First-principles data

kesterite Cu2ZnGeS4 [No. 82], As_Ge, 1 of 4 replaced
functional: PBEsol
substitution energy E_sub: 1.49 eV

TaTi5Fe2 [P-4m2]
functional: HSE06
V/N: 14.9 Å³/atom

Nb1 Pt5 V4 [No. 123]
functional: MACE-MPA-0 (machine-learned potential)
V/N: 14.7 Å³/atom

Ge6 Y5 [No. 65]
functional: MACE-MPA-0 (machine-learned potential)
remark: doubtful: the cell is unstable against strain in DFT
B0: 77 GPa

Pt1 S6 Sn1 Ti1 [No. 146], 2D sheet, 3-layer stack
functional: r²SCAN+D3(BJ)
remark: doubtful: the cells may differ in a second way, such as a distortion that only some of them made, so their differences needn't come from the stated change
E_vac − E_CBM: 5.70 eV

Pt3 Ru1, (110) surface slab, ~10 Å thick ({100} of the parent cubic lattice), outermost Pt replaced by Au
functional: PBEsol
mean NN distance: 2.668 Å
thickness between the outermost atoms: 8.003 Å
nearest-neighbour distance from a substitution site to the rest of the slab: 2.723 Å

Sr2AuGe3 [Fmmm], Zn substituting for Au, 1 in 4
functional: r²SCAN+SOC
D(E) averaged from about 0.4 eV below to about 0.4 eV above EF: 0.241 states/eV per atom

CaGeO3 wollastonite [P-1], Si substituting for Ge (site 2 of 3), 1 in 6
functional: r²SCAN
remark: doubtful: the cell isn't fully relaxed
substitution energy E_sub: -3.75 eV

As4 Nb3 Te4 V1 [No. 5]
functional: r²SCAN
average nearest-neighbor distance around Nb (CN = 9): 2.841 Å
average nearest-neighbor distance around V (CN = 9): 2.854 Å

Ru2 Ta1 Ti3 [No. 123], neutral V_Ti (8-fold site), 24 atoms/cell
functional: HSE06
D(E) averaged from about 0.4 eV below to about 0.4 eV above EF: 0.583 states/eV per atom

Ru1 Sn1 Ti1 V1(110) surface [No. 216], slab thickness = 4.4 Å
functional: vdW-DF-cx
D(E) averaged from about 0.2 eV below to about 0.2 eV above EF: 0.828 states/eV per atom
spin polarisation of the electronic states near the Fermi level: 58.12 %
largest on-site spin moment: 2.299 μ_B

Co1 Pt1(001) surface [No. 141], slab thickness = 9.4 Å
functional: HSE06
computed band gap: 0.00 eV
experiment: bulk Co1 Pt1 (P4/mmm): band gap = 0 eV (metallic, no gap)

As1 Ca1 O1 Sc1 [No. 51], S_O, 1 of 8 replaced
functional: SevenNet-0 (machine-learned potential)
substitution energy E_sub: 3.06 eV

Ge12 Si3 Sn1 [No. 156], Al_Si (site 2 of 3), 1 of 9 replaced
functional: LDA
remark: doubtful: it includes the strain energy of another functional's geometry
substitution energy E_sub: 0.19 eV

Cu1 La1 Ni1 Y1 [No. 216]
functional: OFR2
D(E) averaged from about 0.2 eV below to about 0.2 eV above EF: 0.764 states/eV per atom
⟨vF⟩: 4.031 10⁵ m/s

Nb1 Si10 W4 [No. 139]
functional: BEEF-vdW
D(E) averaged from about 0.4 eV below to about 0.4 eV above EF: 0.193 states/eV per atom

Hf1 Pt3 Se5 Te3 [No. 156], neutral V_Te (site 2 of 3), relative to the pure elements, supercell of 36 atoms
functional: rVV10
formation enthalpy: 2.74 eV

Mo1 Ta1 W2 [No. 216], neutral V_Ta, relative to the pure elements, supercell of 32 atoms
functional: r²SCAN
formation enthalpy: 4.62 eV

Hg1 Te4 Zn3(010) surface [No. 8], slab thickness = 8.7 Å
functional: PBEsol
computed band gap: 1.41 eV

Co1 Fe2 Ni3(10-10) surface [No. 164], slab thickness = 4.3 Å
functional: EAM (force field)
E_surf: 1.92 J m-2

brookite (TiO2), (010)-oriented surface, slab thickness = 4.6 Å
functional: SCAN
computed band gap: 3.78 eV
experiment: bulk TiO2 (brookite, Pbca): band gap = 3.2 eV (approximate)

L12 Ni3Fe [Pm-3m], Ti substituting for Fe, 25% Ti
functional: PBEsol
D(E) averaged from about 0.4 eV below to about 0.4 eV above EF: 0.811 states/eV per atom
spin polarisation of the electronic states near the Fermi level: -42.40 %
M_tot per cell: 14.45 μ_B
largest on-site spin moment: 2.948 μ_B

Al3 B1 N2 P2 [No. 156], neutral O_i, relative to the pure elements, supercell of 32 atoms
functional: HSE06
remark: doubtful: it includes the strain energy of another functional's geometry
formation enthalpy: -1.63 eV

SbSeCl [P3m1], sheet, 3 layers
functional: HSE12
remark: doubtful
ionization potential: 4.63 eV